Calculated properties

| compound | space group | functional | result |
|---|---|---|---|
| Ba4ZnGa | P4/mmm | r2SCAN+rVV10 | states at the Fermi level per eV per atom of its element (Ba 5d) 0.59; states at the Fermi level per eV per atom of its element (Zn 3d) 0.006; states at the Fermi level per eV per atom of its element (Ga 4s) 0.035; states at the Fermi level per eV per atom of its element (Ga 4p) 0.64 |
| Sc₂TaRh₃ | Cmmm, orthorhombic | r2SCAN | states at the Fermi level per eV per atom of its element (Sc 3d) 0.41; states at the Fermi level per eV per atom of its element (Ta 5d) 1.18; states at the Fermi level per eV per atom of its element (Rh 4d) 0.57 |
| Ni₅Pt₄Au | P4/mmm, tetragonal | r2SCAN | states at the Fermi level per eV per atom of its element (Ni 3d) 1.36; states at the Fermi level per eV per atom of its element (Pt 5d) 0.56; states at the Fermi level per eV per atom of its element (Au 5d) 0.17 |
| La₂Ir₄AuAs₃ | P4̄m2, tetragonal | r2SCAN | states at the Fermi level per eV per atom of its element (La 5d) 0.29; states at the Fermi level per eV per atom of its element (La 4f) 0.067; states at the Fermi level per eV per atom of its element (Ir 5d) 0.32; states at the Fermi level per eV per atom of its element (Au 5d) 0.11; states at the Fermi level per eV per atom of its element (As 4s) 0.019; states at the Fermi level per eV per atom of its element (As 4p) 0.18 |
| CaGdNi₂P₂ | P6₃/mmc, hexagonal | r2SCAN | states at the Fermi level per eV per atom of its element (Ca 3d) 0.17; states at the Fermi level per eV per atom of its element (Gd 5d) 0.36; states at the Fermi level per eV per atom of its element (Gd 4f) 0.022; states at the Fermi level per eV per atom of its element (Ni 3d) 0.42; states at the Fermi level per eV per atom of its element (P 3p) 0.23 |
| LaNi9Ge2 | I41/amd | r2SCAN | states at the Fermi level per eV per atom of its element (La 5d) 0.24; states at the Fermi level per eV per atom of its element (La 4f) 0.039; states at the Fermi level per eV per atom of its element (Ni 3d) 0.61; states at the Fermi level per eV per atom of its element (Ge 4s) 0.055; states at the Fermi level per eV per atom of its element (Ge 4p) 0.16 |
| Sr₂NiGa₇ | P4̄m2, tetragonal | r2SCAN | states at the Fermi level per eV per atom of its element (Sr 4d) 0.31; states at the Fermi level per eV per atom of its element (Ni 3d) 0.67; states at the Fermi level per eV per atom of its element (Ga 4s) 0.051; states at the Fermi level per eV per atom of its element (Ga 4p) 0.25 |
| CeMn2Ge2 | I4/mmm | r2SCAN | states at the Fermi level per eV per atom of its element (Ce 5d) 0.34; states at the Fermi level per eV per atom of its element (Ce 4f) 1.05; states at the Fermi level per eV per atom of its element (Mn 3d) 0.22; states at the Fermi level per eV per atom of its element (Ge 4s) 0.011; states at the Fermi level per eV per atom of its element (Ge 4p) 0.10 |
| YPd₅In₂ | I4/mmm, tetragonal | r2SCAN | states at the Fermi level per eV per atom of its element (Y 4d) 0.34; states at the Fermi level per eV per atom of its element (Pd 4d) 0.16; states at the Fermi level per eV per atom of its element (In 5s) 0.043; states at the Fermi level per eV per atom of its element (In 5p) 0.30 |
| Hf2ZrNi4As4 | Pm | r2SCAN | states at the Fermi level per eV per atom of its element (Hf 5d) 0.22; states at the Fermi level per eV per atom of its element (Zr 4d) 0.25; states at the Fermi level per eV per atom of its element (Ni 3d) 0.17; states at the Fermi level per eV per atom of its element (As 4s) 0.006; states at the Fermi level per eV per atom of its element (As 4p) 0.068 |
| Mg₂ZnIn | P4/mmm, tetragonal | r2SCAN | states at the Fermi level per eV per atom of its element (Zn 3d) 0.008; states at the Fermi level per eV per atom of its element (In 5s) 0.067; states at the Fermi level per eV per atom of its element (In 5p) 0.54 |
| La₂CuGa₁₀ | I4/mmm, tetragonal | r2SCAN | states at the Fermi level per eV per atom of its element (La 5d) 0.27; states at the Fermi level per eV per atom of its element (La 4f) 0.13; states at the Fermi level per eV per atom of its element (Cu 3d) 0.047; states at the Fermi level per eV per atom of its element (Ga 4s) 0.044; states at the Fermi level per eV per atom of its element (Ga 4p) 0.14 |